DFT results

Q: What does HSE06 hybrid DFT give for Y3Zr (space group Pm-3m)?
A: The softest optical mode frequency at q = 0 (negative if unstable) is 70.75 cm⁻¹.

Q: What does MS0 give for Au2In2S3Se (space group C2) (remark: doubtful: it includes the strain energy of another functional's geometry)?
A: The formation energy from the elements is -0.32 eV/atom.

Q: What does HSE06 hybrid DFT give for B₄PAs₂Sb (space group R3m, #160) (+1% equibiaxial strain in (11-20), other strain components zero) (remark: without LO-TO splitting)?
A: The top zone-centre optical mode is 780 cm⁻¹.

In experiments on CdAg2GeS4 (orthorhombic, Pna2_1, Pna21), the band gap is 2.32 eV.
Task: estimate the HSEsol result for CdAg₂GeS₄ (space group I-4, #82).
Answer: calculated minimum direct band gap 1.831 eV

Task: estimate the DFT (PBEsol) result for CdPb₄S₅ (space group I4, #79) (remark: without LO-TO splitting).
Answer: top zone-centre optical mode 227 cm⁻¹

Task: estimate the HSE03 result for cristobalite-type boron phosphate (at 12 GPa).
Answer: calculated minimum direct band gap 10.59 eV

Task: estimate the rev-vdW-DF2 result for SnGeBi₂Te₅ (space group R3m, #160) (remark: doubtful: it includes the strain energy of another functional's geometry).
Answer: formation energy from the elements -0.20 eV/atom

Q: What does HSE06 hybrid DFT give for ordered Sr₀.₂₅Ca₀.₇₅Ge (space group Cm, #8)?
A: The atomic volume is 25.9 A^3/atom.